{"compound": "Zr2TaVGe2", "space_group": "Immm", "method": "PBEsol", "lowest optical phonon at the zone centre (negative if imaginary) [cm⁻¹]": 119.9}
{"compound": "double perovskite Sr2AlNbO6", "method": "BEEF-vdW", "volume [Å³ per atom]": 12.2}
{"compound": "KAs4N3O6", "space_group": "P6/mmm", "method": "r²SCAN+D3(BJ)", "onset of strong absorption (10 per μm) [eV]": 4.240, "reflectance at 589 nm [%]": 11.32, "refractive index at 589 nm": 2.014, "extinction coefficient at 589 nm": 0.000, "refractive index at 193 nm": 2.128, "extinction coefficient at 193 nm": 0.766}
{"compound": "PtTe2", "space_group": "P-3m1", "system": "-2% biaxial strain in the (0001) plane", "method": "r2SCAN", "lattice constant a [Å]": 3.966, "mean distance to the nearest neighbour [Å]": 2.686, "shortest distance from Te to its first shell of neighbours [Å]": 2.686, "longest distance from Te to its first shell of neighbours [Å]": 2.686, "experiment": "unstrained PtTe2 (CdI2 type, P-3m1): a = 4.01, c = 5.201 Å"}